ScTeSe [Cm] was studied in SG4, where its calculated energy band gap equals 0.00 eV. Within DFT-PBEsol, K2NaPO4 [I-4] is found to have a frequency of the lowest Γ-point optical mode (negative values denote imaginary frequencies) of 15.65 cm^-1, a direction-averaged optical dielectric constant of 2.434, a long-wavelength index of refraction (isotropic average) of 1.560 and a linear birefringence (e-ray index minus o-ray index) of 0.001. Within MACE-MPA-0 (machine-learned potential), VWRhPd [Pmmm] is found to have a frequency of the lowest Γ-point optical mode (negative values denote imaginary frequencies) of 98.83 cm^-1. Sr4Au4InAg3 [P1] was studied in DFT-PBEsol, where its theoretical density equals 8.891 g/cm^3, its mean nearest-neighbour distance equals 2.918 Å, its cell length a equals 5.954 Å, its cell parameter along the b axis equals 6.171 Å, its c-axis length equals 8.939 Å and its mean nearest-neighbour (NN) distance of silver for a coordination number of 10 equals 3.164 Å.